DFT results

r2SCAN on r2SCAN+rVV10 geometries gives a C atom (bonded to 2 H, C and Ga; one of 3 alike) of intact adsorbed GaEt3 on TiN(111), with a full layer of O in the places of the next N, and H on one O in three (coverage 1.08 per nm²) (remark: an idealized termination; the hole is probably overscreened in this small cell) a Bader charge of C (with the core hole, counting its charge) of -1.14 e and an adsorbate's gain of Bader electrons with the core hole (which overstates the charge transfer) of 0.22.
r2SCAN on r2SCAN+rVV10 geometries predicts that a C atom (bonded to 3 H and S; one of 2 alike) of gaseous dimethyl sulfide (Me2S) (in the isolated-molecule limit) has a Bader charge of C (ground state) of -0.05 e and a Bader charge of C (with the core hole, counting its charge) of -1.13 e.
r2SCAN on r2SCAN+rVV10 geometries predicts that a C atom (bonded to 3 H and N; one of 6 alike) of intact adsorbed SiH(NMe2)3 on clean (0001)-oriented α-Al2O3 surface (adsorbate coverage of 0.73 per nm²) has a Bader charge of C (ground state) of 0.37 e, a Bader charge of C (with the core hole, counting its charge) of -0.76 e, an adsorbate's gain of Bader electrons with the core hole (which overstates the charge transfer) of 0.11 and a range of the initial-state C 1s shifts over the like atoms (highest less lowest) of 0.49 eV.
r2SCAN on r2SCAN+rVV10 geometries gives a C atom (bonded to H and 2 C, and to Si of the surface; one of 2 alike) of intact adsorbed pyrrole on bare Si(100), with buckled dimers (p(2×2)) (coverage 0.85 per nm²) a Bader charge of C (ground state) of -0.60 e, a Bader charge of C (with the core hole, counting its charge) of -1.22 e and an adsorbate's gain of Bader electrons with the core hole (which overstates the charge transfer) of 0.52.